Computed values

PET-MAD-S 1.6 (machine-learned potential) predicts that sulfur (space group Pm-3m) has a G_VRH of 13.33 GPa, a Hill Young's modulus EH of 37.91 GPa, a Hill-averaged Poisson ratio of 0.422, a longitudinal sound speed in the polycrystalline material of 5.630 km s⁻¹, a polycrystalline shear wave velocity of 2.067 km s⁻¹ and a Debye temperature from elastic constants of 271.4 K. In the lab, S (Fddd) shows a Young's modulus of 19.4 GPa. In the lab, S (amorphous, glassy) shows a Poisson's ratio of 0.379 (273 K). In the lab, S (orthorhombic, Fddd) shows a shear modulus of 5.3 GPa (single crystal, 298 K, isotropic average). In the lab, S (α, orthorhombic, Fddd) shows a Debye temperature of 527 K (298 K).

DFT-PBE predicts that GeTiO3 (space group Pm-3m) has a G_VRH of 83.64 GPa, a Hill Young's modulus EH of 217.6 GPa, an elastic stiffness constant C11 of 310.5 GPa, an elastic stiffness constant C12 of 117.4 GPa and an elastic stiffness constant C44 of 75.99 GPa.

PET-OMat-S (machine-learned potential) predicts that Sn2GeSi3N8 (space group C2) has a G_VRH of 95.33 GPa and a Hill Young's modulus EH of 245.0 GPa.

PET-OMat-S+D3(BJ) (machine-learned potential) gives ordered AlTe0.5Se0.5 (space group R3m) a G_VRH of 16.71 GPa, a Hill Young's modulus EH of 41.69 GPa, an elastic stiffness constant C11 of 80.41 GPa, an elastic stiffness constant C12 of 21.83 GPa, an elastic stiffness constant C13 of 7.76 GPa and an elastic stiffness constant C33 of 36.07 GPa.

PET-OMat-S (machine-learned potential) gives PtCoRuSi6 (space group I4mm) a G_VRH of 39.66 GPa, a Hill Young's modulus EH of 109.7 GPa, an elastic stiffness constant C11 of 212.8 GPa, an elastic stiffness constant C12 of 103.9 GPa, an elastic stiffness constant C13 of 144.5 GPa and an elastic stiffness constant C33 of 199.3 GPa.

SevenNet-l3i5 (machine-learned potential) predicts that SnPbMg2Li4 (space group R-3m) has a G_VRH of 10.92 GPa, a Hill Young's modulus EH of 29.66 GPa, an elastic stiffness constant C11 of 58.17 GPa, an elastic stiffness constant C12 of 26.74 GPa, an elastic stiffness constant C13 of 20.49 GPa and an elastic stiffness constant C33 of 62.61 GPa.

MACE-MPA-0 (machine-learned potential) predicts that LiTaRu2 (space group Fm-3m) (on the lattice of LiWRu2) has a G_VRH of 88.06 GPa, a Hill Young's modulus EH of 232.9 GPa, an elastic stiffness constant C11 of 350.3 GPa, an elastic stiffness constant C12 of 152.1 GPa, an elastic stiffness constant C44 of 81.38 GPa and a Hill-averaged Poisson ratio of 0.322.

PW91 predicts that R8 Si (space group R-3) (remark: doubtful) has a G_VRH of 61.99 GPa, a Hill Young's modulus EH of 148.0 GPa, a Hill-averaged Poisson ratio of 0.194, an empirical Vickers hardness estimate of 9.360 GPa, a longitudinal sound speed in the polycrystalline material of 7.996 km s⁻¹ and a polycrystalline shear wave velocity of 4.928 km s⁻¹. Measurements on Si (Fd-3m) find a shear modulus of 66.7 GPa (298 K, Voigt-Reuss-Hill average), a Young's modulus of 160 GPa (300 K, nominal value), a Poisson's ratio of 0.279, a microindentation hardness of 1150 kgf/mm², or 11.28 GPa, a longitudinal speed of sound of 8.929 km/s (298 K, quasi-isotropic) and a transverse speed of sound of 5.4 km/s.